Crystal, Space group, System, Theory, Remark, net spin moment [μ_B/atom]
MnSnCl6, "R3, No. 146", +2% (0001) biaxial strain, HSE06, -, 0.62
TiTa2NbCo8, "P3m1, No. 156", -, PBE, -, 0.25
RhCo, "P3m1, No. 156", "38% unlike-species pairs, P3m1 ordering", PBEsol, -, 1.04
VMoSTe3, P3m1, on the lattice of WMoSTe3, PBE, -, 0.16
Fe2OSe, "R-3m, No. 166", -, PBEsol, not the ground state, 1.54
MnFe2, "Fmmm, No. 69", -3% (001) biaxial strain, PBE, -, 1.69
corundum V2O3, R-3c, +2.4% uniaxial strain along [0001], PBE, -, 0.44
Fe2PdNiB2, Fmm2, -, PBE, -, 0.73